DFT-r2SCAN gives orthorhombic RbMnHfS3 (space group Cmcm, no. 63) a magnetic moment of 0.67 μB/atom.
DFT-r2SCAN predicts that Mg3VH7 (space group P63/mmc) has a magnetic moment of 0.18 μB/atom.